First-principles data

1. bare ruthenium(0001), full inhibitor layer of chlorotrimethylsilane (bound by SiMe3Cl → SiC3H8Cl* + ½ H2), inhibitor coverage 1.9 nm⁻² (molecules), 1.57 nm² cell: optB88-vdW//r²SCAN+rVV10 (remark: r2SCAN+rVV10 missed its lab check on layers' densities and losses; a denser layer of further products may form; a molecule has in effect broken; another form might fill its gaps; other bonds change too) reaction energy for refilling the vacancy left by the most weakly bound molecule 0.47 eV